Bi3O2S3 (I4/mmm), element: S, site: S3 / BSE on r2SCAN / Bethe-Salpeter exciton binding energy E$_b$ of the first S 1s absorption peak: 0.0 eV / S K-edge linear dichroism: 0.83 Mb
triclinic TlPbCuAs₂S₅ (P-1, no. 2), element: S, site: S2 / BSE on r2SCAN / Bethe-Salpeter exciton binding energy E$_b$ of the first S 1s absorption peak: 0.1 eV / S K-edge linear dichroism: 0.55 Mb